Simulation summary

When NiAs-type palladium antimonide(11-20) surface (t_film = 8.1 Å) is calculated with optB88-vdW (remark: doubtful: it includes the strain energy of another functional's geometry), the surface energy σ is 0.91 J/m^2. We ran PBEsol on rock-salt silver chloride(001) surface in Fm-3m (t_film = 14.0 Å) (remark: doubtful: it includes the strain energy of another functional's geometry) and found that its surface energy σ is 0.24 J/m^2. We ran LDA on ordered CdS₀.₆Se₀.₄(100) surface in I-4m2 (t_film = 4.2 Å) (remark: doubtful: it includes the strain energy of another functional's geometry) and found that its surface energy σ is 0.45 J/m^2. When ordered Cd₀.₅Hg₀.₅Se(11-20) surface in P3m1 (t_film = 4.4 Å) is calculated with MACE-MPA-0+D3(BJ) (machine-learned potential), the surface energy σ is 0.31 J/m^2. We ran rSCAN on ScVSi₂(100) surface in Pmn2₁ (t_film = 5.4 Å) (remark: doubtful: it includes the strain energy of another functional's geometry) and found that its surface energy σ is 1.72 J/m^2. We ran PBEsol on GaAl₅(100) surface in C2/m (t_film = 18.1 Å) (remark: doubtful: the k-mesh, or the interpolation on it, may be too coarse) and found that its surface energy σ is 1.08 J/m^2. When ordered Ge₀.₅Si₀.₅O₂(001) surface in P2₁ (t_film = 14.1 Å) is calculated with PBEsol, the surface energy σ is 1.63 J/m^2. When CoWP(010) surface in Pnma (t_film = 5.6 Å) is calculated with PBE, the surface energy σ is 2.45 J/m^2. When WZ aluminum arsenide(10-10) surface (t_film = 17.4 Å) is calculated with WC (remark: doubtful: it includes the strain energy of another functional's geometry), the surface energy σ is 0.71 J/m^2. We ran PBEsol on Zr₂N₂O(001) surface in Pnma (t_film = 8.4 Å) and found that its surface energy σ is 2.06 J/m^2. We ran LDA on Ti₂VN₃(001) surface in I4/mmm (t_film = 18.8 Å) (remark: doubtful: it includes the strain energy of another functional's geometry) and found that its surface energy σ is 1.45 J/m^2. We ran PBE on the (010) surface of Ga2Al2N3As in Cm (5.1 Å film) and found that its surface energy σ is 0.74 J/m^2. We ran optB86b-vdW on rock-salt yttrium monoselenide(001) surface (t_film = 11.4 Å) (remark: doubtful: it includes the strain energy of another functional's geometry) and found that its surface energy σ is 0.61 J/m^2. We ran SevenNet-0 (machine-learned potential) on sodium lutetium sulfide(11-20) surface in R-3m (t_film = 7.7 Å) and found that its surface energy σ is 0.81 J/m^2. We ran r2SCAN on ordered AlP₀.₅As₀.₅(11-20) surface in R3m (t_film = 4.0 Å) (remark: doubtful: it includes the strain energy of another functional's geometry) and found that its surface energy σ is 0.74 J/m^2. We ran PBE+D3(BJ) on AgAl₅(001) surface in P2/m (t_film = 20.8 Å) (remark: doubtful: it includes the strain energy of another functional's geometry) and found that its surface energy σ is 1.26 J/m^2. When NiAs-type nickel(II) telluride(11-20) surface in P6₃/mmc (t_film = 6.0 Å) is calculated with PET-OMat-S (machine-learned potential), the surface energy σ is 0.48 J/m^2. When Fe₂CoNiB₂(110) surface in Fmm2 (t_film = 7.1 Å) is calculated with PET-OMat-S (machine-learned potential), the surface energy σ is 2.45 J/m^2. When the (010) surface of WGeSi in Fmm2 (14.0 Å film) is calculated with PBE, the surface energy σ is 1.90 J/m^2. When AgCuAl₂(100) surface in Imm2 (t_film = 5.8 Å) is calculated with PBE, the surface energy σ is 0.87 J/m^2. We ran PBE on the (0001) surface of FeCo2 in P-3m1 (6.2 Å film) and found that its surface energy σ is 2.18 J/m^2. When titanium dioxide(001) surface in Pnma (t_film = 13.6 Å) is calculated with PBE, the surface energy σ is 0.73 J/m^2. As measured, TiO2 (rutile, P42/mnm) has a mean surface energy of 2.2 J/m² (anhydrous surface). We ran PBEsol on Co₂GeS₂Se(001) surface in P2₁ (t_film = 5.5 Å) and found that its surface energy σ is 0.88 J/m^2. We ran EAM (force field) on the (100) surface of TaW2Mo2 in C2/m (6.5 Å film) and found that its surface energy σ is 2.92 J/m^2. When the (11-20) surface of GePbCSn in R3m (4.1 Å film) is calculated with PET-OMAD-S (machine-learned potential), the surface energy σ is 0.60 J/m^2. We ran PBE on CoPtSi₂(001) surface in P2₁ (t_film = 9.4 Å) and found that its surface energy σ is 1.15 J/m^2. We ran r2SCAN on the (11-20) surface of InBNSb in R3m (9.0 Å film) and found that its surface energy σ is 0.52 J/m^2. When PtSn₄(001) surface in Ccce (t_film = 6.5 Å) is calculated with r2SCAN (remark: doubtful: it includes the strain energy of another functional's geometry), the surface energy σ is 0.61 J/m^2. When chalcopyrite copper indium telluride(110) surface (t_film = 6.5 Å) is calculated with LDA, the surface energy σ is 0.48 J/m^2. When the (0001) surface of Ag in R-3m (14.0 Å film) is calculated with PBE+D3 (remark: doubtful: it includes the strain energy of another functional's geometry), the surface energy σ is 1.35 J/m^2. Experimentally, Ag (Fm-3m) has a mean surface energy of 1.13 J/m² (solid-vapor interface). When Sc₂AlN₃(001) surface in Immm (t_film = 4.6 Å) is calculated with PBEsol, the surface energy σ is 3.20 J/m^2. When Hf₂CSi(100) surface in Pmn2₁ (t_film = 4.8 Å) is calculated with PBE (remark: doubtful: it includes the strain energy of another functional's geometry), the surface energy σ is 2.46 J/m^2.